{"formula": "β-silicon nitride", "sg": "P6_3/m, No. 176", "case": "Hf-vacancy pair (Hf_Si–Vac_N), charge -2, spin 1/2, on the N site with 3 Si at a mean 1.74 Å, about Cs symmetry, nucleus: Si with 3 N at 1.80 to 1.82 Å, 2.62 Å from the atom with the most spin, mean of 2 alike", "xc": "r2SCAN on HSE06 geometries", "remark": "the isotropic part lacks core polarization", "²⁹Si isotropic hyperfine coupling constant [MHz]": 55.6, "²⁹Si anisotropic HFCC A_aniso (A∥ = A_iso + 2A_aniso) [MHz]": -5.09}
{"formula": "4H-silicon carbide", "case": "C-Mg pair (C_Si–Mg_Si), 4H polytype, charge -1, spin 1/2, on the quasi-cubic site of Si and the quasi-cubic site of Si, about C1 symmetry, nucleus: Si with 4 C at 1.86 to 1.93 Å, 1.93 Å from the atom with the most spin, mean of 2 alike", "xc": "DD-PBE0 on HSE06 geometries", "remark": "the isotropic part lacks core polarization", "²⁹Si isotropic hyperfine coupling constant [MHz]": 25.3, "²⁹Si anisotropic HFCC A_aniso (A∥ = A_iso + 2A_aniso) [MHz]": 0.56}
{"formula": "silicon-I", "case": "Ga-Te pair (Ga_Si–Te_Si), charge 0, spin 1/2, about C3v symmetry, nucleus: Si with 3 Si at 2.33 to 2.34 Å and 1 Te at 2.62 Å, with the most spin, mean of 3 alike", "xc": "DD-PBE0 on HSE06 geometries", "remark": "the cell is far too small for this state; sensitive to the k-mesh; the isotropic part lacks core polarization", "²⁹Si isotropic hyperfine coupling constant [MHz]": -7.20, "²⁹Si anisotropic HFCC A_aniso (A∥ = A_iso + 2A_aniso) [MHz]": -7.55}
{"formula": "zirconium orthosilicate (ZrSiO4)", "sg": "I4_1/amd, No. 141", "case": "P-vacancy pair (P_Si–Vac_Zr), charge 0, spin 1/2, about C1 symmetry, nucleus: Si with 4 O at 1.60 to 1.70 Å, 1.7 Å from the atom with the most spin", "xc": "HSE", "remark": "this charge is never the stable one; the isotropic part lacks core polarization", "²⁹Si isotropic hyperfine coupling constant [MHz]": 32.9, "²⁹Si anisotropic HFCC A_aniso (A∥ = A_iso + 2A_aniso) [MHz]": -1.02}
{"formula": "α-quartz silicon dioxide", "case": "Hf-Hf pair (Hf_Si–Hf_Si), charge +1, spin 1/2, about C1 symmetry, nucleus: Si with 4 O at 1.61 Å, 4.22 Å from the atom with the most spin", "xc": "PBEsol on HSE06 geometries", "remark": "the isotropic part lacks core polarization", "²⁹Si isotropic hyperfine coupling constant [MHz]": -0.08, "²⁹Si anisotropic HFCC A_aniso (A∥ = A_iso + 2A_aniso) [MHz]": -0.25}
{"formula": "zincblende SiGe", "case": "Si-site Se (Se_Si), an ordered alloy, charge +1, spin 1/2, about Td symmetry, nucleus: Si with 4 Ge at 2.38 to 2.40 Å, 2.38 Å from the atom with the most spin, mean of 12 alike", "xc": "r2SCAN on HSE06 geometries", "remark": "the isotropic part lacks core polarization", "²⁹Si isotropic hyperfine coupling constant [MHz]": 5.44, "²⁹Si anisotropic HFCC A_aniso (A∥ = A_iso + 2A_aniso) [MHz]": 0.20}
{"formula": "cubic yttrium(III) oxide", "sg": "Ia-3, No. 206", "case": "Si-Si pair (Si_Y–Si_Y), charge +1, spin 1/2, on the Y site with 6 O at a mean 2.28 Å and the Y site with 6 O at a mean 2.28 Å, about C1 symmetry, nucleus: Si with 4 O at 1.65 to 1.70 Å, part of the defect, 3.63 Å from the atom with the most spin", "xc": "HSE", "remark": "this charge is never the stable one; the isotropic part lacks core polarization", "²⁹Si isotropic hyperfine coupling constant [MHz]": -1.83, "²⁹Si anisotropic HFCC A_aniso (A∥ = A_iso + 2A_aniso) [MHz]": -0.16}
{"formula": "cubic diamond (carbon)", "case": "Si-C pair (Si_C–C_i), charge +1, spin 1/2, about Cs symmetry, nucleus: Si with 4 C at 1.74 to 1.78 Å, part of the defect, 2.33 Å from the atom with the most spin", "xc": "PBEsol on HSE06 geometries", "remark": "the isotropic part lacks core polarization", "²⁹Si isotropic hyperfine coupling constant [MHz]": -11.2, "²⁹Si anisotropic HFCC A_aniso (A∥ = A_iso + 2A_aniso) [MHz]": -0.88}
{"formula": "hafnium orthosilicate (HfSiO4)", "sg": "I4_1/amd, No. 141", "case": "Hf-site Ti (Ti_Hf), charge -2, spin 1, about Cs symmetry, nucleus: Si with 4 O at 1.60 to 1.63 Å, 3.53 Å from the atom with the most spin", "xc": "PBEsol on HSE06 geometries", "remark": "the isotropic part lacks core polarization", "²⁹Si isotropic hyperfine coupling constant [MHz]": -4.64, "²⁹Si anisotropic HFCC A_aniso (A∥ = A_iso + 2A_aniso) [MHz]": 0.46}